* molybdenum (Im3̄m), F-S pair, with F off-centre on a vacant Mo site and S on the Mo site,, 108 atoms in the defect-free supercell: r²SCAN (remark: not checked against measurements; may include binding to the vacancy beside F; the two sharing one site, which wasn't tried, may be lower; only an order of magnitude, with no vibrational entropy) log10 of the equilibrium pairing constant (the pairs' concentration over the product of the lone atoms', all per host atom, in dilute solution at 100 °C) 17.1, log10 of the equilibrium pairing constant (the pairs' concentration over the product of the lone atoms', all per host atom, in dilute solution at 400 °C) 9.4
* bare GaAs(110), reaction MeOH → OMe* + H* (dissociative adsorption), 1.35 nm² cell: r²SCAN+rVV10 zero-point correction to the activation barrier (from the adsorbed state) -0.18 eV, zero-point correction to the transition-state energy (relative to the separated reactants) -0.13 eV, zero-point correction to the adsorption energy before reaction 0.06 eV, zero-point correction to the reaction energy (from the separated reactants to the product) -0.08 eV
* nickel disilicide (Fm3̄m), neutral missing Ni atom (v_Ni), referenced to elemental Ni: PBEsol on rescaled r²SCAN geometries (remark: not checked against measurements) formation energy 2.39 eV
* gaseous SnCl3(NMe2), name: trichloro(dimethylamido)tin: G0W0@ωB97X-D3(BJ)//ωB97X-D3(BJ) (remark: not checked against measurements) binding energy of occupied level 8 (counted from the highest, with levels of like energy grouped) 13.8 eV, binding energy of occupied level 9 (counted from the highest, with levels of like energy grouped) 14.5 eV, binding energy of occupied level 10 (counted from the highest, with levels of like energy grouped) 15.8 eV, binding energy of occupied level 11 (counted from the highest, with levels of like energy grouped) 15.9 eV, binding energy of occupied level 12 (counted from the highest, with levels of like energy grouped) 16.1 eV, binding energy of occupied level 13 (counted from the highest, with levels of like energy grouped) 17.5 eV
* a-InGaO (In:Ga = 1:2), In atom (bonded to 6 O; 3.26 Å from the defect) at interstitial H (charge -1; as a hydroxyl; nearest metals Ga at 2.5 Å, Ga at 2.6 Å, In at 2.7 Å, In at 3.2 Å and Ga at 3.2 Å): HSE06 on r²SCAN geometries (remark: such values missed their lab check, which had only other elements; a learned potential made the glass; metals trap two of the electrons, and in HSE06 such forms are almost never as stable as charge +1) quadrupole coupling C_Q of ¹¹⁵In -107 MHz
* In-Ga-Zn oxide (amorphous, 5:1:3 metal atomic ratio), In atom (with a share of the trapped electrons; neighbours O at 2.11, 2.34, 2.43 and 2.64 Å; nearest metal In at 2.97 Å; 1.62 Å from the defect) at an O vacancy holding one H (charge -1; as H on metal; the missing O was bonded to 3 In and 1 Zn; nearest metals In at 1.6 Å, In at 2.0 Å, Zn at 2.1 Å, In at 2.7 Å and In at 3.4 Å): r²SCAN (remark: such values missed their lab check, which had only other elements; a learned potential made the glass; it may ionize in a larger cell; metals trap two of the electrons, and in HSE06 such forms are almost never as stable as charge +1) quadrupole coupling C_Q of ¹¹⁵In -348 MHz, field-gradient asymmetry η 0.51
* cubic yttrium oxide (Ia3̄), Zn replacing Y (Zn_Y), Y site type: 6 × O at mean 2.28 Å, spin polarization 1 μB at q = -2 and 0 μB at q = -3: r²SCAN (remark: it has rearranged away from the named sites; one charge is never the lowest (negative U); this method missed its lab check) transition level above valence band (-2/-3) 4.39 eV, transition level below conduction band (-2/-3) 0.28 eV
* the aqueous cleavage of the Zr-O bond of Zr(OH)3-OZr(OH)3 (a cluster model of ZrO2) by HF, 2 further explicit waters, etchant at 1 mol/L, a path on which the metal first binds the new group: r²SCAN-D4/SMD//B3LYP-D4 (remark: this method missed its lab check; the metal has fewer neighbors than in many solids, so may react far more easily than its film; the metal may hold too few waters; ωB97M-V's barriers on metals are below measured ones; forms with a further bridge, which can be much lower, were left out) Gibbs energy barrier at 25 °C (largest rise from the reactants or any minimum reached first) 49.4 kJ/mol, log10 of the Eyring rate per bond in s⁻¹ (25 °C, 1 mol/L of etchant) 4.1
* (101) face of alpha-cristobalite SiO₂ carrying 4.9 hydroxyls per square nanometre as single silanols, C atom (in C12H31GaN3; bonded to 3 H and C; C-C 1.53 Å; one of 5 alike) of reacted Ga(NEt2)3 (turned into C12H31GaN3 (with H from the slab, on O)), surface concentration Γ = 0.61 nm⁻²: r²SCAN ΔSCF on r²SCAN+rVV10 geometries (remark: its lab check passed, but had no case like this; other products may be lower) core-level C 1s binding energy (from the vacuum level of the adsorbate-free surface, calibrated to one measured line) 290.35 eV
* a free-standing (101) film of 8 cation layers cut from monoclinic (P21/c) HfO2, with 3 H2O taken up on each face per 41 Å² cell: PBEsol on r²SCAN+rVV10 geometries (remark: not checked against measurements; sensitive to the arrangement of H) magnitude of the difference between its faces' vacuum levels 0.00 eV
* bare (0001)-oriented rhenium surface, N atom (in C2H6N; bonded to 2 C, and to 2 Re of the surface) of the adsorbed product of the step SiMe3(NMe2) → SiMe3* + NMe2*, surface concentration Γ = 0.95 nm⁻²: r²SCAN on r²SCAN+rVV10 geometries (remark: the product may have lower forms) Bader charge of N (ground state) -1.13 e, Bader charge of N (with the core hole, counting its charge) -1.15 e, adsorbate's gain of Bader electrons with the core hole (which overstates the charge transfer) 0.62
* added In atom in a-Ir₄₅Ta₅₅, geometry-optimized from the largest cavities, site average: r²SCAN (remark: a learned potential made the glass) Bader charge of In (at rest) 0.13 e, Bader volume of In (at rest) 16.6 Å³, magnetic moment of In (at rest) 0 μB, distance from In to its nearest atom (at rest) 2.63 Å